Computed values

Calculations on In0.75Al0.25As0.5625P0.4375/In0.5625Al0.4375As on InP(001) with HSE06 + spin-orbit coupling yield a conduction band offset E$_{c}$(In$_{0.5625}$Al$_{0.4375}$As) − E$_{c}$(In$_{0.75}$Al$_{0.25}$As$_{0.5625}$P$_{0.4375}$) of 0.0621 eV, a valence band offset E$_{v}$(In$_{0.75}$Al$_{0.25}$As$_{0.5625}$P$_{0.4375}$) − E$_{v}$(In$_{0.5625}$Al$_{0.4375}$As) of -0.0744 eV, a computed band gap E$_{g}$ of In$_{0.75}$Al$_{0.25}$As$_{0.5625}$P$_{0.4375}$ of 1.31 eV and a computed band gap E$_{g}$ of In$_{0.5625}$Al$_{0.4375}$As of 1.29 eV.